DFT results

formula & space group & system & theory & remark & result \\
\hline
bare amorphous InGaZnO4 & - & C atom (bonded to H and 2 C, and to Zn of the surface) of intact adsorbed MgCp2, coverage 0.86 per nm² & r²SCAN on r²SCAN+rVV10 geometries & one small patch, and a learned potential made the glass; partly dissociated, with a bond stretched by over 18%; at best metastable, as a reacted form is lower & Bader effective charge of carbon in the ground state -0.26 e; Bader atomic charge q(C) in the core-hole final state, hole charge counted -1.31 e; Bader electrons gained by the adsorbate upon core-hole creation (overestimates the charge transfer) 0.25 \\
the reaction Mo((CH3)3CN)* → Mo(CH3C(CH2)(CH3)N)* + H* on Mo(110) & - & - & r²SCAN+rVV10//rev-vdW-DF2 & the same calculation in rev-vdW-DF2 missed its lab check; a bond is so stretched that an adsorbate may be little more than its pieces; a ligand is bound by another atom than usual; the barrier may be too low, as DFT didn't follow the whole path & forward activation barrier from the adsorbed reactant 0.82 eV \\
TiN(111), with a full layer of O in the places of the next N, and H on one O in three & - & reaction O-H* + RuCp2 → O-Ru(C5H5)* + CpH (RuCp2 = bis(cyclopentadienyl)ruthenium), 0.93 nm² cell & rev-vdW-DF2//r²SCAN+rVV10 & r2SCAN+rVV10 missed its lab check on barriers; the path was followed in a higher electronic state & transition-state energy relative to the adsorbed state 2.34 eV; transition-state energy referenced to the reactants at infinite separation 1.51 eV \\
B$_{4}$C & Cm & C-site Cl, on the 2a site with 4 B neighbours at a mean 1.56 Å & DD-RSH-CAM & - & nearest-neighbor Cl-B distance (charge state 0) 1.84 angstrom; Cl dopant offset from the lattice site at q = 0 0.27 angstrom; nearest-neighbor Cl-B distance (charge state -2) 1.85 angstrom; Cl dopant offset from the lattice site at q = -2 0.27 angstrom \\
adsorbate-free Cu(111) & - & C atom (bonded to 3 H and Si) of intact adsorbed SiH3Me, coverage 1.14 per nm² & RPBE ΔSCF on r²SCAN+rVV10 geometries & its lab check passed, but had no case like this & C 1s BE (vs. E$_{F}$, one-point calibration to experiment) 284.06 eV \\
In-Ga-Zn oxide (amorphous, 1:3:2 metal atomic ratio) & - & O atom (bonded to 3 Ga; 3.70 Å from the defect) at interstitial H (charge -1; as a hydroxyl; nearest metals Ga at 2.5 Å, Zn at 2.5 Å, Ga at 2.6 Å, In at 3.0 Å and Zn at 3.4 Å) & r2SCAN meta-GGA & not checked against measurements; a learned potential made the glass; metals trap two of the electrons, and in HSE06 such forms are almost never as stable as charge +1; without the cell's charged background, about 0.2 eV higher per unit of positive charge; with the core hole its sign may differ & initial-state chemical shift of the O 1s binding energy from its mean in the defect-free film 0.61 eV; O 1s binding energy shift in the initial-state approximation, relative to the same atom without the defect -0.15 eV \\
In-Ga-Zn oxide (amorphous, 2:3:1 metal atomic ratio) & - & O atom (bonded to 3 In; 3.29 Å from the defect) at an O vacancy holding one H (charge +1; as H on metal; the missing O was bonded to 2 In, 1 Ga and 1 Zn; nearest metals Ga at 1.8 Å, In at 2.1 Å, Zn at 2.5 Å, In at 2.5 Å and In at 3.6 Å) & r2SCAN meta-GGA & not checked against measurements; a learned potential made the glass; without the cell's charged background, about 0.2 eV higher per unit of positive charge; with the core hole its sign may differ & initial-state chemical shift of the O 1s binding energy from its mean in the defect-free film -0.62 eV; O 1s binding energy shift in the initial-state approximation, relative to the same atom without the defect 0.12 eV \\
a-HfO$_{2}$ slab with 6.7 surface OH per nm² & - & reaction HfI4 → HfI4* (between the inhibitors) at a full inhibitor layer of (dimethylamino)trimethylsilane (bound by SiMe3(NMe2) + H* → SiC3H9* + C2H7N; 2.5 per nm²), less one molecule per cell,, 1.19 nm² cell, gas at 10 Pa & transition-state theory on r²SCAN+rVV10 & not checked against measurements; a higher saddle may lie on the way; a lower path may exist; from a constrained structure, not a true saddle; one patch of a glass that a learned potential made; the top may be a constrained point on the way into the layer; with estimated vibrations & log₁₀ of the Arrhenius prefactor for the surface reaction starting from the adsorbed state, in s⁻¹, at 250 °C 13.5; log10 of the first-order rate constant for reaction of the adsorbed species, in s⁻¹, at 250 °C 4.9 \\